Calculated properties

Compound & Symmetry & Case & Functional & Remark & Result \\
\hline
SnSi5 & P2/m & - & GFN1-xTB (tight binding) & - & bulk modulus K 79 GPa \\
γ-SnF$_2$ & P4$_1$2$_1$2 & (001) face, 6.1-Å-thick slab & DFT-r2SCAN & - & electron affinity (EA) 2.79 eV \\
KAlGeO$_4$ & P31c & Bi-on-Ge substitution, substituted fraction x = 1/6 & mBJ & - & total spin moment per cell 1 μB; largest local spin magnetic moment μ$_{spin}$ 0.282 μB \\
MgSnN$_2$ & P$\bar{6}$m2 & (11$\bar{2}$0) face, 7.5-Å-thick slab & WC & - & valence band maximum below the vacuum level 4.52 eV \\
ordered In$_{0.5}$Al$_{0.5}$As$_{0.5}$Sb$_{0.5}$ & R3m & (11$\bar{2}$0) face, 6.5-Å-thick slab & PW91 & - & valence band maximum below the vacuum level 4.84 eV \\
Ti4CN3 & P4/mmm & (110) surface, 8.5 Å film & DFT (LDA) & - & DOS within ~0.2 eV of E$_F$ 0.376 states/eV per atom \\
NaFeAs & - & film, in (100) orientation,, roughly 8 angstroms thick, using the ordered phase's crystallographic axes, outermost arsenic atoms replaced by gallium & DFT-r2SCAN & - & DOS within ~0.2 eV of E$_F$ 0.350 states/eV per atom; spin polarisation in the vicinity of the Fermi level -54.15 %; largest local spin magnetic moment μ$_{spin}$ 2.819 μB \\
SnPtSSe3 & Pm & sheet, 2 layers & DFT-HSE06 & doubtful & electron affinity (EA) 4.43 eV \\